Computed values

Q: What does r2SCAN give for BaAg2SnS4 (I-42m)?
A: The net magnetic moment is 0.00 μB per atom.

Q: What does r2SCAN+U give for Mn2TeO6 (No. 14)?
A: The net magnetic moment is 0.89 μB per atom.

Q: What does r2SCAN give for Cr2GaC (No. 194)?
A: The net magnetic moment is 0.00 μB per atom.

Q: What does r2SCAN give for Nb3PdH3 (P4/mmm)?
A: The net magnetic moment is 0.00 μB per atom.

Q: What does r2SCAN+U give for CeYb4O5 (No. 87) (remark: the magnetic order is undecided)?
A: The net magnetic moment is 0.00 μB per atom.

Task: estimate the r2SCAN result for Mn5Ga3Al2 (P4/mmm).
Answer: net magnetic moment 0.00 μB per atom

Q: What does r2SCAN+rVV10 give for K2HgTe (No. 225)?
A: The net magnetic moment is 0.00 μB per atom.

Task: estimate the r2SCAN+rVV10 result for VCl3 (P63/mcm) (remark: the magnetic order is undecided).
Answer: net magnetic moment 0.00 μB per atom

Q: What does r2SCAN give for La4Ag4O9 (No. 8)?
A: The net magnetic moment is 0.00 μB per atom.

Task: estimate the r2SCAN result for AgSbTeO6 (No. 149).
Answer: net magnetic moment 0.00 μB per atom

Q: What does r2SCAN+rVV10 give for Cs2NaCuCl6 (No. 225)?
A: The net magnetic moment is 0.00 μB per atom.

Q: What does r2SCAN give for Mg7Au (No. 229)?
A: The net magnetic moment is 0.00 μB per atom.

Task: estimate the r2SCAN result for LiHoO2 (No. 156) (remark: 4f moments left out).
Answer: net magnetic moment 0.00 μB per atom

Q: What does r2SCAN+U give for MnCr5O16 (P-1)?
A: The net magnetic moment is 0.05 μB per atom.

Q: What does PBE give for NdScSe3 (No. 62) (remark: 4f moments left out)?
A: The net magnetic moment is 0.00 μB per atom.

Task: estimate the r2SCAN+U result for CoTaF6 (No. 225).
Answer: net magnetic moment 0.00 μB per atom

Task: estimate the r2SCAN+rVV10 result for NaRhS2 (P63/mmc).
Answer: net magnetic moment 0.00 μB per atom

Task: estimate the r2SCAN+U result for LiCoGe2O6 (No. 1).
Answer: net magnetic moment 0.00 μB per atom

Q: What does r2SCAN give for AgFe(CO3)2 (No. 148)?
A: The net magnetic moment is 0.00 μB per atom.

Task: estimate the r2SCAN result for CoTi2S4 (Fd-3m).
Answer: net magnetic moment 0.14 μB per atom

Q: What does r2SCAN give for Ag2RuO2(AsO4) (No. 2)?
A: The net magnetic moment is 0.00 μB per atom.

Task: estimate the r2SCAN result for NpMoB4 (Cmmm).
Answer: net magnetic moment 0.00 μB per atom

Task: estimate the PBE result for CaCO3 (No. 150).
Answer: net magnetic moment 0.00 μB per atom

Q: What does r2SCAN give for SmFe4Al8 (No. 139) (remark: 4f moments left out; the magnetic order is undecided)?
A: The net magnetic moment is 0.56 μB per atom.

Q: What does r2SCAN give for SrCa2WO6 (P-1)?
A: The net magnetic moment is 0.00 μB per atom.

Task: estimate the PBE result for CaNi2Pt (No. 166).
Answer: net magnetic moment 0.20 μB per atom

Task: estimate the HSE06 result for vacancy-ordered double perovskite Rb2PbCl6.
Answer: net magnetic moment 0.00 μB per atom

Task: estimate the r2SCANh result for ZnO (No. 223).
Answer: net magnetic moment 0.00 μB per atom
When ZnO (P63mc) is measured, the saturation moment per atom is 0.0045 μB (298 K, defect-induced magnetism, 480 nm thick film, maximum versus thickness; bulk is diamagnetic, SQUID magnetometry).

Q: What does r2SCAN0 give for Cs7Rb(PF6)8 (No. 148)?
A: The net magnetic moment is 0.00 μB per atom.

Task: estimate the PBE result for CaMn2Si2 (I4/mmm).
Answer: net magnetic moment 0.00 μB per atom

Q: What does PBE give for Li4Ta5Os4Al3 (No. 215)?
A: The net magnetic moment is 0.00 μB per atom.

Task: estimate the r2SCAN result for BaAg2TiSe4 (I222).
Answer: net magnetic moment 0.00 μB per atom